GGA-PBEsol gives Mg<sub>2</sub>Y<sub>3</sub>Al (space group P-3m1, no. 164) a lowest optical phonon at the zone centre (negative if imaginary) of 93.66 cm⁻¹. PBEsol+U+SOC predicts that RbMnSb (space group P4/nmm, no. 129) has a magnetic moment of 0.00 μB per atom. r²SCAN gives Sc2Ti3N4 (space group P-3m1) (+2% biaxial strain in the (0001) plane) a lattice constant a of 3.132 Å, a lattice constant c of 12.33 Å, a density of 4.591 g/cm³, a mean distance to the nearest neighbour of 2.160 Å, a shortest distance from Ti to its first shell of neighbours of 2.119 Å and a longest distance from Ti to its first shell of neighbours of 2.156 Å. r²SCAN gives Sn4Ge2S3Te3 (space group P2/m) (at 1.5 GPa) a longest distance from S to its first shell of neighbours of 3.214 Å and a change in volume of -3.284 %. r²SCAN gives PtCoNi (space group P3m1, no. 156) a magnetic moment of 0.98 μB per atom. BEEF-vdW gives K4AuI2Cl (space group P-1) (remark: doubtful: it includes the strain energy of another functional's geometry) a formation energy of -1.47 eV per atom. GGA-PBEsol gives Hf<sub>2</sub>Ti<sub>3</sub>CN<sub>4</sub> (space group I4mm, no. 107) (-3% biaxial strain in the (110) plane) a volume of 9.9 Å³ per atom. GGA-PBEsol gives Ni<sub>9</sub>SbSn<sub>2</sub> (space group P4/mmm, no. 123) a density of 9.879 g/cm³, a mean distance to the nearest neighbour of 2.593 Å, a lattice constant a of 3.678 Å, a lattice constant c of 11.03 Å and a mean distance from the Sb site to its 12 nearest neighbours of 2.594 Å. WC predicts that Ta<sub>4</sub>Re (space group I4/m, no. 87) has a density of states within about 0.2 eV of the Fermi level of 0.801 states/eV per atom. mBEEF predicts that ordered K<sub>0.2</sub>Na<sub>0.8</sub>Cl (space group Immm, no. 71) has a volume of 24.0 Å³ per atom. LDA gives C<sub>3</sub>H<sub>9</sub>In (space group P4<sub>2</sub>/n, no. 86) (at 4.5 GPa) a calculated band gap of 3.99 eV. HSE03 gives Zr2Te (space group P63/mmc) (on the lattice of Ti2Te) a calculated band gap of 0.00 eV. PET-MAD-S 1.6 (machine-learned potential) gives Ti<sub>3</sub>Sn (space group Cmcm, no. 63) (-4.5% biaxial strain in the (001) plane) a volume of 16.8 Å³ per atom. HSE06 predicts that ordered ZnSe<sub>0.5</sub>S<sub>0.5</sub> (space group Pmc2<sub>1</sub>, no. 26) has a calculated smallest direct gap of 2.783 eV, a hole mass (harmonic mean over directions) of 0.460 m_e and a median energy of the optical transitions of 7.162 eV. GGA-PBEsol gives Ag<sub>6</sub>GeSO<sub>8</sub> (space group I4<sub>1</sub>/amd, no. 141) (+0.5% biaxial strain in the (001) plane) a calculated band gap of 0.00 eV. GLLB-SC predicts that HfSn<sub>5</sub>N<sub>8</sub> (space group R-3m, no. 166) has an electron effective mass of 0.15 electron masses. BEEF-vdW gives ordered Sn<sub>0.5</sub>Ge<sub>0.5</sub>Si<sub>2</sub>N<sub>4</sub> (space group I-4, no. 82) an elastic constant C13 of 167.1 GPa, an elastic constant C33 of 276.3 GPa, an elastic constant C44 of 160.3 GPa, a Poisson's ratio (Hill average) of 0.270, a Vickers hardness (empirical estimate) of 17.45 GPa and a longitudinal speed of sound in a polycrystal of 9.003 km/s. SevenNet-0 (machine-learned potential) predicts that CsRbPdSi<sub>2</sub> (space group P3m1, no. 156) has a formation energy of 0.09 eV per atom. r²SCAN predicts that Fe<sub>2</sub>Pd<sub>9</sub>Bi (space group I4/mmm, no. 139) (I4/mmm order with 67% unlike pairs) (remark: not the ground state) has a volume of 15.3 Å³ per atom. rev-vdW-DF2 gives TeAsI (space group C2/m, no. 12) a formation energy of -0.27 eV per atom. HSE06 gives Ca<sub>3</sub>Sc<sub>3</sub>Si<sub>2</sub>TaO<sub>14</sub> (space group P321, no. 150) a lattice constant a of 8.189 Å, a lattice constant c of 5.189 Å, a density of 3.947 g/cm³ and a mean distance to the nearest neighbour of 1.880 Å. PET-OMAD-S (machine-learned potential) gives KAlSe<sub>2</sub> (space group I-42d, no. 122) a formation energy of -1.07 eV per atom. N12 gives δ-Pd<sub>2</sub>Al<sub>3</sub> (+1.12% shear strain between [0001] and [11-20]) a density of states within about 0.2 eV of the Fermi level of 0.249 states/eV per atom, an energy relative to the unstrained cell of 0.327 meV/atom and a shear stress of 0.618 GPa. r2SCAN+rVV10 gives PbS (space group P63mc) (+2% biaxial strain in the (0001) plane, other dimensions held) a mean distance to the nearest neighbour of 2.701 Å, a shortest distance from Pb to its first shell of neighbours of 2.701 Å and a longest distance from Pb to its first shell of neighbours of 2.702 Å.